DFT results

CoPdSb2 in #164; PET-OMat-S (machine-learned potential); minimum optical phonon frequency ω_min at the Γ point (imaginary modes negative): 102.7 cm⁻¹
PdAu6In2 in #12; SevenNet-l3i5 (machine-learned potential); minimum optical phonon frequency ω_min at the Γ point (imaginary modes negative): 32.01 cm⁻¹
Ru2GeSi in P21; DFT-PBEsol; minimum optical phonon frequency ω_min at the Γ point (imaginary modes negative): 136.2 cm⁻¹
In3SnBi in #11; SevenNet-l3i5 (machine-learned potential); minimum optical phonon frequency ω_min at the Γ point (imaginary modes negative): 10.89 cm⁻¹
FeIr2Ni in #119; SevenNet-l3i5 (machine-learned potential); minimum optical phonon frequency ω_min at the Γ point (imaginary modes negative): 103.0 cm⁻¹
Co2Pt2Cu in #44; EAM (force field); minimum optical phonon frequency ω_min at the Γ point (imaginary modes negative): 71.82 cm⁻¹
Hf2FePtSb2 in #122; DFT-r2SCAN; minimum optical phonon frequency ω_min at the Γ point (imaginary modes negative): 89.02 cm⁻¹
Li2HOCl in P4mm; rVV10; minimum optical phonon frequency ω_min at the Γ point (imaginary modes negative): 179.9 cm⁻¹